Calculated properties

LiRuS3 (#148) by DFT (PBEsol) => formation energy per atom -0.51 eV/atom
W2MoGe2Si4 (#42) by DFT (PBEsol) => formation energy per atom -0.34 eV/atom
C18H16Cl2N4O2Se2 (#2) by DFT-LDA (remark: doubtful: it includes the strain energy of another functional's geometry) => formation energy per atom -0.17 eV/atom
Sc6Bi2SbSe3 (C2/m) by N12 (remark: doubtful: it includes the strain energy of another functional's geometry) => formation energy per atom -1.05 eV/atom
PbAs (P-3m1) by DFT (r2SCAN) (remark: doubtful: it includes the strain energy of another functional's geometry) => formation energy per atom 0.11 eV/atom
Ta2WVS8 (P3m1) by OFR2 (remark: doubtful: it includes the strain energy of another functional's geometry) => formation energy per atom -1.07 eV/atom
LaAu3O4 (#223) by hybrid DFT (HSE06) => formation energy per atom -0.76 eV/atom
Ag3ScGa2Se6 (#82) by hybrid DFT (HSE06) => formation energy per atom -0.77 eV/atom
Ga4TeS3 (C2/m), P1 order with 50% unlike pairs by r2SCAN+D3(BJ) (remark: doubtful: it includes the strain energy of another functional's geometry) => formation energy per atom -0.70 eV/atom
Al7N2P2Sb3 (#160) by DFT (PBEsol) => formation energy per atom -0.19 eV/atom
Au3Al (#71) by MACE-MPA-0 (machine-learned potential) (remark: doubtful: it relaxed to a cell whose proportions differ from the given one's by over 8%) => formation energy per atom -0.23 eV/atom
HfAg5 (P4/mmm) by DFT (r2SCAN) => formation energy per atom 0.04 eV/atom
Ba2PVN4 (P4mm) by SevenNet-l3i5 (machine-learned potential) => formation energy per atom -0.59 eV/atom
Ba2Mg4Si3GeO14 (#6) by MACE-MPA-0 (machine-learned potential) => formation energy per atom -2.91 eV/atom
BeAg2PbSe4 (I-4) by DFT (r2SCAN) => formation energy per atom -0.37 eV/atom
SrTiP2O8 (P-3m1) by WC (remark: doubtful: it includes the strain energy of another functional's geometry) => formation energy per atom -2.70 eV/atom
Ta2P2SO (#2) by DFT (PBEsol) => formation energy per atom -1.10 eV/atom
Co2BO3F (R-3c) by hybrid DFT (HSE06) (remark: not the ground state) => formation energy per atom -2.15 eV/atom
Au2Cu3NiIn2 (#38) by DFT (PBEsol) => formation energy per atom -0.04 eV/atom
La2TiZnSb2O2 (#115) by GAM => formation energy per atom -1.41 eV/atom
YRuIr (#74) by PET-MAD-S 1.6 (machine-learned potential) => formation energy per atom -0.60 eV/atom
Mg2CdHg2Te5 (#20) by hybrid DFT (HSE06) => formation energy per atom -0.64 eV/atom
P2O2Se (#139) by MACE-MPA-0 (machine-learned potential) => formation energy per atom -0.23 eV/atom
LiGaSe2 (#115) by DFT (r2SCAN) => formation energy per atom -1.04 eV/atom
In3Ga4AlAs8 (#6) by DFT (r2SCAN) => formation energy per atom -0.42 eV/atom
Mg3Y3Au2Cu (#189) by BEEF-vdW (remark: doubtful: it includes the strain energy of another functional's geometry) => formation energy per atom -0.51 eV/atom
SrSc2O4 (Ama2) by SevenNet-l3i5+D3(BJ) (machine-learned potential) => formation energy per atom -3.23 eV/atom
La6MoO12 (#148) by DFT (r2SCAN) => formation energy per atom -3.44 eV/atom
BaPdZn3 (Pm-3m) by DFT (r2SCAN) => formation energy per atom -0.35 eV/atom
TaTcIrAl (P-43m) by MS1 => formation energy per atom -0.76 eV/atom
AuZn2Ga (#123) by hybrid DFT (HSE06) (remark: doubtful: it includes the strain energy of another functional's geometry) => formation energy per atom -0.12 eV/atom
Ir2AgCuAl2 (#99) by PET-OMat-S (machine-learned potential) => formation energy per atom -0.36 eV/atom